compound & symmetry & system & theory & remark & result \\
\hline
orthorhombic Cd4OS3 & Pmn21 & - & r2SCAN + spin-orbit coupling & The undoped crystal's own electrons and holes change the coefficient by 10 μV/K or more up to 10¹⁸ per cm³ at 900 K, and the second set's often at heavier doping and lower temperature too. Those values hang on the gap, and on giving electrons and holes the same relaxation time. r2SCAN usually makes a gap too narrow. HSE06 gives these bands a gap of 1.77 eV & undoped Seebeck coefficient at 600 K -779 μV K⁻¹; undoped Seebeck coefficient at 900 K -519 μV K⁻¹ \\
pyrite-type MgTe2 & Pa-3 & at a temperature of 600 K & r2SCAN+rVV10 & - & κL 1.9 W/m-K; isotopically pure lattice thermal conductivity 2.0 W/m-K; polycrystalline lattice thermal conductivity (100 nm grain size) 1.6 W/m-K; thermal diffusivity α (lattice only) 1.4 mm²/s; isochoric heat capacity Cv 1.41 MJ/(m³ K); anharmonic phonon line width in % of frequency (heat-capacity-weighted average) 4.7 \\